| compound | space group | method | result |
|---|---|---|---|
| MnTb7I12 | R-3 | r2SCAN+rVV10 | CBM effective mass 3.80 m_e |
| NiTeO4 | P2/m | r2SCAN+U+rVV10 | formation enthalpy -1.1 eV per atom |